Calculated properties

[DFT-PBE] SiGe (P3m1, no. 156), +0.8% biaxial strain in the (0001) plane: out-of-plane strain ε⊥ for the (0001) orientation = -0.253 %
[rev-vdW-DF2] Ge5S4Se6 (P-3m1, no. 164), +2.4% biaxial strain in the (0001) plane: out-of-plane strain ε⊥ for the (0001) orientation = -2.853 %
[DFT-PBE] MgZnO2 (P3m1, no. 156), +2.4% biaxial strain in the (0001) plane: out-of-plane strain ε⊥ for the (0001) orientation = -2.769 %
[DFT-PBEsol] Mn9InGa2 (P-62m), +1% biaxial strain in the (0001) plane (remark: doubtful): out-of-plane strain ε⊥ for the (0001) orientation = -0.725 %
[PBE+D3(BJ)] alpha-PtO2 (P-3m1, no. 164), +1.2% biaxial strain in the (0001) plane: out-of-plane strain ε⊥ for the (0001) orientation = -1.456 %
[DFT-PBEsol] KZn2BO3Cl2 (R32, no. 155), -0.8% biaxial strain in the (0001) plane: out-of-plane strain ε⊥ for the (0001) orientation = 1.142 %
[DFT-PBE] MgGeN2 (P3m1, no. 156), +0.5% biaxial strain in the (0001) plane: out-of-plane strain ε⊥ for the (0001) orientation = -0.224 %
[rev-vdW-DF2] WTaTe4 (P-6m2, no. 187), +3% biaxial strain in the (0001) plane: out-of-plane strain ε⊥ for the (0001) orientation = -1.823 %
[DFT-PBE] Cu5Ge2 (R-3m), -3.6% biaxial strain in the (0001) plane: out-of-plane strain ε⊥ for the (0001) orientation = 3.365 %
[PBE+D3(BJ)] InGaSe2 (P-3m1), -1.2% biaxial strain in the (0001) plane: out-of-plane strain ε⊥ for the (0001) orientation = 0.674 %
[rev-vdW-DF2] TiMoTe4 (P-6m2, no. 187), +3% biaxial strain in the (0001) plane: out-of-plane strain ε⊥ for the (0001) orientation = -1.773 %
[DFT-PBE] NaBiS2 (R-3m, no. 166), -1.5% biaxial strain in the (0001) plane: out-of-plane strain ε⊥ for the (0001) orientation = 1.207 %
[DFT-PBE] CuPt-ordered InGaP2 (R3m), +0.75% biaxial strain in the (0001) plane: out-of-plane strain ε⊥ for the (0001) orientation = -0.360 %
[rVV10] Pt3S4Se2 (P-3m1, no. 164), +1.5% biaxial strain in the (0001) plane: out-of-plane strain ε⊥ for the (0001) orientation = -2.514 %
[DFT-PBEsol] GaAlN2 (P3m1), +4.5% biaxial strain in the (0001) plane: out-of-plane strain ε⊥ for the (0001) orientation = -2.458 %
[r2SCAN+D3(BJ)] NbMoSe3Te (P3m1, no. 156), +1% biaxial strain in the (0001) plane: out-of-plane strain ε⊥ for the (0001) orientation = -0.366 %
[rev-vdW-DF2] Mo4S4SeTe3 (P3m1), -0.5% biaxial strain in the (0001) plane: out-of-plane strain ε⊥ for the (0001) orientation = 0.210 %
[DFT-PBEsol] anti-NiAs-type NbN, +2.4% biaxial strain in the (0001) plane: out-of-plane strain ε⊥ for the (0001) orientation = -1.298 %
[DFT-PBE] RuCo2Ni2Si10 (R-3m), -1% biaxial strain in the (0001) plane: out-of-plane strain ε⊥ for the (0001) orientation = 0.597 %
[rev-vdW-DF2] GeTiO3 (R-3, no. 148), -1% biaxial strain in the (0001) plane: out-of-plane strain ε⊥ for the (0001) orientation = 0.953 %
[DFT-PBEsol] α-Ti, +1.6% biaxial strain in the (0001) plane: out-of-plane strain ε⊥ for the (0001) orientation = -1.310 %
[DFT-PBE] ScAlO3 (R32, no. 155), -2% biaxial strain in the (0001) plane: out-of-plane strain ε⊥ for the (0001) orientation = 1.544 %
[PBE+D3(BJ)] CdI2-type HfS2, -1% biaxial strain in the (0001) plane: out-of-plane strain ε⊥ for the (0001) orientation = 0.357 %
[DFT-PBE] TiMn2 (P6_3/mmc, no. 194), +1% biaxial strain in the (0001) plane: out-of-plane strain ε⊥ for the (0001) orientation = -0.926 %
[DFT-PBE] OsAgS3 (R3c, no. 161), +1% biaxial strain in the (0001) plane: out-of-plane strain ε⊥ for the (0001) orientation = -1.810 %
[PBE+D3(BJ)] FeTaS4 (P-6m2, no. 187), -1.5% biaxial strain in the (0001) plane: out-of-plane strain ε⊥ for the (0001) orientation = 0.795 %
[PBE+D3(BJ)] InGa3Te2Se2 (P3m1), +2% biaxial strain in the (0001) plane: out-of-plane strain ε⊥ for the (0001) orientation = -1.594 %
[DFT (r2SCAN)] Nb3AlC2 (P6_3/mmc, no. 194), +2% biaxial strain in the (0001) plane: out-of-plane strain ε⊥ for the (0001) orientation = -1.438 %
[DFT-PBEsol] MoWN2 (P-6m2, no. 187), +1% biaxial strain in the (0001) plane: out-of-plane strain ε⊥ for the (0001) orientation = -0.634 %
[DFT-PBEsol] PdCo (R-3m), -2.25% biaxial strain in the (0001) plane (remark: not the ground state): out-of-plane strain ε⊥ for the (0001) orientation = 1.734 %
[DFT-PBEsol] Sc2InGaO6 (R3, no. 146), -0.75% biaxial strain in the (0001) plane: out-of-plane strain ε⊥ for the (0001) orientation = 0.723 %
[DFT (LDA)] MoC (P3m1, no. 156), +1.5% biaxial strain in the (0001) plane: out-of-plane strain ε⊥ for the (0001) orientation = -1.281 %